Computed values

bare (100)-oriented silicon surface with asymmetric dimers in a primitive (2×2) pattern, surface Si atom (bonded to 3 Si, and to O of the adsorbate; 0.3 Å below the adsorbate-free surface's top heavy atom) beside intact adsorbed Co(CO)3(NO), coverage 0.85 × 10¹⁴ cm⁻²; PBEsol ΔSCF on r²SCAN+rVV10 geometries (remark: its lab check passed, but had no case like this); Si 2p3/2 core-electron binding energy (CEBE) from the adsorbate-free substrate's vacuum level on a scale anchored to one measured line: 104.99 eV; ΔBE(Si 2p3/2) vs. the substrate peak: 0.65 eV
amorphous Ga2O3, Ga atom (bonded to 4 O; 3.25 Å from the defect) at an O vacancy holding one H (charge -1; as H on metal; the missing O was bonded to 3 Ga; nearest metals Ga at 1.3 Å, Ga at 1.8 Å, Ga at 2.5 Å, Ga at 3.0 Å and Ga at 3.1 Å); HSE06 on r²SCAN geometries (remark: such values missed their lab check; a learned potential made the glass; metals trap two of the electrons, and in HSE06 such forms are almost never as stable as charge +1); C_Q(⁷¹Ga): -7.0 MHz
α-cristobalite SiO2(101) with single silanols (one OH per surface Si) at 4.9 per nm², reaction O-HfBr3* + NH3 → O-HfBr2(NH2)* + HBr (co-reactant's ligand exchange; following O-H* + HfBr4 → O-HfBr3* + HBr; the grafted Hf is bonded to one O and one OH of the surface), in-plane supercell area 1.63 nm²; transition-state theory on r²SCAN+rVV10 (remark: this method missed its lab check on barriers; the products lie above the transition state); lg(r/s⁻¹) per free surface site, gas → TS, 1 Torr, 300 °C: -2.8; lg(r/s⁻¹) per free surface site, gas → TS, 1 Torr, 400 °C: -2.2; log10 k (s⁻¹) for barrier crossing from the adsorbed state, 100 °C: -9.4; log10 k (s⁻¹) for barrier crossing from the adsorbed state, 200 °C: -4.8; log10 k (s⁻¹) for barrier crossing from the adsorbed state, 300 °C: -1.8; log10 k (s⁻¹) for barrier crossing from the adsorbed state, 400 °C: 0.3
amorphous mixed oxide of indium, gallium and zinc in the atomic proportions 10:1:1, H atom (neighbours In at 1.78 Å (which has 4 O), In at 2.10 Å (5 O); nearest O at 2.51 and 2.77 Å) at an O vacancy holding two H (charge 0; as two H on metals; the missing O was bonded to 3 In and 1 Zn; nearest metals In at 2.1 Å, In at 2.2 Å, Zn at 2.3 Å, In at 3.1 Å and In at 3.2 Å); r²SCAN (remark: such values missed their lab check, which had only other elements; a learned potential made the glass); nuclear quadrupole coupling constant C_Q of ²H: 0.061 MHz; electric field gradient asymmetry parameter: 0.07
Ir(111) with 5.9 Cl/nm² on the terrace, etch step *IrCl2 + *Cl → IrCl3(g) (the Ir is an adatom, and takes Cl from the terrace), 1.02 nm² slab cell; r²SCAN+rVV10 (remark: not checked against measurements); E_rxn to the adsorbed product state: -0.22 eV; reaction energy to the adsorbed product in its lowest form found: -0.32 eV
dissociation of adsorbed SiBr3I into SiBr3* and I* on Si-terminated TaSi2(10-12); harmonic transition-state theory on rev-vdW-DF2 (remark: this method missed its lab check on barriers); log10 of the forward rate coefficient in s⁻¹ at 200 °C: 10.9; log10 of the forward rate coefficient in s⁻¹ at 300 °C: 11.2; log10 of the forward rate coefficient in s⁻¹ at 400 °C: 11.4; log10 of the probability of reaction per surface impingement from the gas at 300 °C: -1.3
am-InGaZnO4, In atom (neighbours O at 2.04, 2.12, 2.12, 2.14 and 2.29 Å; nearest metal Zn at 2.97 Å; 4.86 Å from the defect) at an O vacancy (charge +1; the missing O was bonded to 3 In and 1 Ga; nearest metals In at 2.1 Å, In at 2.3 Å, Ga at 2.3 Å, In at 2.5 Å and Ga at 3.4 Å); HSE06 on r²SCAN geometries (remark: a learned potential made the glass; it may ionize in a larger cell; this form is never the stable one in HSE06); spin-up minus spin-down s-electron count in the atomic PAW sphere: 0.008 electrons; atomic p spin population (PAW sphere): 0.001 electrons; d contribution to the atomic spin moment inside the PAW sphere: 0.000 electrons
beta-Si3N4 in P63/m, interstitial O next to interstitial O, charge -1, C1 symmetry, local vibrational mode: the only one, mainly a stretch of N-N; r²SCAN; fraction of the mode's kinetic energy localized on the defect's N atom: 0.56; fraction of the mode's kinetic energy on one N atom 1.37 Å from the defect N atom: 0.38; fraction of the mode's kinetic energy on a Si atom 1.59 Å from the defect's O atom: 0.04; angle between the c axis and the displacement of the defect N atom: 84 deg
initially bare bixbyite In2O3(111), after adsorbing 5.1 HBr per nm², 1.78 nm² cell; r²SCAN+rVV10 (remark: a rebuilt layer, which a real surface needn't reach; from a provisional projection); average Br–In ICOHP of added Br bonded to 2 In: -2.91 eV; average Br–In ICOBI of added Br atoms coordinated to 2 In: 0.44
amorphous In-Ga-Zn oxide (In:Ga:Zn = 3:1:1), In atom (with a share of the trapped electrons; neighbours O at 2.16, 2.20, 2.25 and 2.27 Å; nearest metal In at 2.78 Å; 1.99 Å from the defect) at an O vacancy holding one H (charge -1; as H on metal; the missing O was bonded to 3 In; nearest metals In at 1.8 Å, In at 2.0 Å, In at 2.5 Å, Zn at 2.6 Å and In at 3.6 Å); LAK on r²SCAN geometries (remark: such values missed their lab check, which had only other elements; a learned potential made the glass; metals trap two of the electrons, and in HSE06 such forms are almost never as stable as charge +1); ¹¹⁵In C_Q: -181 MHz; electric field gradient asymmetry parameter: 0.69
bare Rh(111), reaction MoO2Cl2 → MoO2Cl* + Cl* (dissociative adsorption), 0.99 nm² cell; r²SCAN+rVV10 (remark: not checked against measurements; r2SCAN+rVV10's magnetism here may be an artefact); energy change on going from the separated reactants to the product: -3.09 eV; ΔE_rxn from the separated reactants to the product, at the most favourable site found: -3.24 eV
oxygen vacancy with incorporated hydrogen near the interface of amorphous SiO2 on amorphous InGaZnO4, model 2, z = 0.4 Å into amorphous SiO2, with z = 0 at interface 1; HSE (remark: one site in one model; includes a wider rearrangement of the stack; the passivant doesn't stay bonded at the defect; an unsure charge correction; its depth differs with its charge; not checked against measurements); E_b(H) at E_F = E_V of a-InGaZnO4 (vs. free H atom, E_b > 0 means bound): 6.16 eV; dissociation energy for release of a free H atom, E_F at midgap of a-InGaZnO4: 4.85 eV
a 3-atom Sn cluster on bare GaN(10-10), lowest form found, unreacted with the surface; rev-vdW-DF2 (remark: the same calculation in r2SCAN+rVV10 missed its lab check); E_b = [n E_adatom/slab − E_cluster/slab − (n − 1) E_slab]/n: 0.45 eV; detachment energy of one atom to an isolated adatom: 0.82 eV
elementary step C2H2* → CHC* + H* at the N/Ti-terminated (100) surface of TiN; harmonic transition-state theory on RPBE//rev-vdW-DF2; log10 of the forward rate coefficient in s⁻¹ at 200 °C: 7.2; log10 of the forward rate coefficient in s⁻¹ at 300 °C: 8.5; log10 of the forward rate coefficient in s⁻¹ at 400 °C: 9.5; log10 k_b (s⁻¹ per site, unit coverages) at 300 °C: 6.4; log10 of the probability of reaction per surface impingement from the gas at 300 °C: -8.8
polar orthorhombic (space group No. 29) Hf0.5Zr0.5O2 with Y on 6.25% of cation sites, compensating V_O on 1.56% and uncompensated V_O on 3.12% of O sites, zero external stress, random alloy modelled by one Hf15Zr15Y2O61 SQS; DFT-LDA (remark: not checked against measurements); direction-averaged clamped-strain static permittivity: 23.7; average ion-clamped dielectric constant ε_∞: 5.82; clamped static relative permittivity along a (long axis): 20.3; b-axis static k value at fixed strain: 24.9; low-frequency dielectric constant along [001], the polar axis, at constant strain: 25.9
zinc monoxide in No. 186, iron replacing zinc at the prismatic stacking fault on the (11-20) plane, shift vector 1/2[1-101], supercell charge +1; r²SCAN (remark: not checked against measurements); ΔE_seg (site adjacent to the fault plane, nearest position, negative = segregation favored): 0.003 eV; segregation energy at the lowest-energy site near the fault (negative = bound): -0.077 eV